Calculated properties

formula & symmetry & theory & remark & bulk modulus B [GPa] \\
\hline
CuNi₃Sn₃ & Cm & PET-OMat-S (machine-learned potential) & - & 101 \\
ScSeO & P-1 & DFT (PBEsol) & doubtful: the k-mesh, or the interpolation on it, may be too coarse & 37 \\
Zr₃VCN₃ & P4/mmm & MACE-MPA-0 (machine-learned potential) & not the ground state & 243 \\
antiperovskite Mn₄N & - & SevenNet-l3i5 (machine-learned potential) & - & 177 \\